| formula | space group | case | theory | remark | result |
|---|---|---|---|---|---|
| zinc tungstate | I4_1/a | - | HSE06 | - | calculated smallest direct gap 4.005 eV |
| WSe3 | Pm-3m | - | PBEsol | - | volume 29 Å³ per atom |
| Al2Te5 | I4/m | - | r2SCAN | without LO-TO splitting | top optical phonon 348 cm⁻¹ |
| TeSePtS6 | Cm | - | rVV10 | - | mean electron mass 0.34 electron masses |
| MgCaRb2Sb2 | P-4m2 | - | PET-OMAD-S (machine-learned potential) | - | volume 36 Å³ per atom |
| Zn2MgN2 | P-3m1 | -1% biaxial strain in the (0001) plane | r2SCAN | - | strain normal to the (0001) plane 0.934 % |
| B5N3P2 | Imm2 | - | HSE06 | - | mean electron mass 0.39 electron masses |
| GaAlNAs | R3m | +2.4% shear strain between [0001] and [11-20] | r2SCAN | doubtful | resistivity at 300 K 72 μΩ cm |